First-principles data

When a neutral Ti vacancy defect in Hf2TiCN2 (space group P-3m1) (24-atom supercell, elemental reference states) is calculated with DFT (PBEsol), the formation energy is 3.9 eV. When a neutral Ga self-interstitial in 2H-gallium monophosphide (gallium-rich, 36 atoms/cell) is calculated with DFT (PBE) (remark: doubtful: it includes the strain energy of another functional's geometry), the formation energy is 3.4 eV. When a neutral Zn vacancy defect in CdZnTe2 (space group R3m) (28-atom supercell, elemental reference states) is calculated with DFT-LDA (remark: doubtful: it includes the strain energy of another functional's geometry), the formation energy is 2.3 eV. When a neutral Ga interstitial in In2GaAlP4 (space group P3m1) (32-atom cell, from the pure elements) is calculated with PET-OMat-S (machine-learned potential), the formation energy is 2.0 eV. We ran SevenNet-0+D3(BJ) (machine-learned potential) on a neutral O interstitial defect in indium(II) telluride (space group P63/mmc) (tellurium-rich, 32 atoms/cell) and found that its formation energy is -0.6 eV. We ran DFT (PBEsol) on a neutral Zn vacancy defect (site 1 of 3) in MgZnO2 (space group P3m1) (36-atom supercell, elemental reference states) and found that its formation energy is 5.7 eV. We ran WC on a neutral Ge vacancy defect in beta-trigermanium tetranitride (space group P63/m) (nitrogen-rich, 28 atoms/cell) (remark: doubtful: it includes the strain energy of another functional's geometry) and found that its formation energy is 9.1 eV. When a neutral O interstitial defect in Sc2Ge2Te5 (space group P-3m1) (36-atom supercell, elemental reference states) is calculated with SevenNet-l3i5 (machine-learned potential) (remark: doubtful: it includes the strain energy of another functional's geometry), the formation energy is -1.4 eV. We ran RPBE on a neutral Cu vacancy (site 1 of 2) in Cu2GeSe3 (space group Cc) (36-atom cell, from the pure elements) (remark: doubtful: it includes the strain energy of another functional's geometry) and found that its formation energy is -0.4 eV. We ran DFT-LDA on a neutral As vacancy defect in InAl2AsSb2 (space group I-4m2) (30-atom supercell, elemental reference states) (remark: doubtful) and found that its formation energy is 3.5 eV. When a neutral O interstitial defect in ZrTiH4 (space group C2/m) (24-atom supercell, elemental reference states) is calculated with DFT (PBEsol), the formation energy is -3.0 eV. When a neutral Ag vacancy defect in CuAgBr2 (space group P-4m2) (32-atom supercell, elemental reference states) is calculated with DFT (PBEsol), the formation energy is -0.4 eV. We ran MACE-MPA-0 (machine-learned potential) on a neutral Sc vacancy (site 1 of 2) in Sc2InGaO6 (space group R3) (40-atom cell, from the pure elements) and found that its formation energy is 12.4 eV. We ran DFT (r2SCAN) on a neutral N vacancy (site 3 of 5) in In3GaAlN5 (space group R3m) (30-atom cell, from the pure elements) (remark: doubtful: it includes the strain energy of another functional's geometry) and found that its formation energy is 4.3 eV. When a neutral S self-interstitial in Mo2SSe3 (space group P3m1) (24-atom supercell, elemental reference states) is calculated with PET-OMat-S (machine-learned potential) (remark: doubtful: it includes the strain energy of another functional's geometry), the formation energy is 2.6 eV. When a neutral O vacancy defect (site 3 of 3) in HfZr3O8 (space group Immm) (24-atom supercell, elemental reference states) is calculated with TPSS (remark: doubtful: it includes the strain energy of another functional's geometry), the formation energy is 6.9 eV.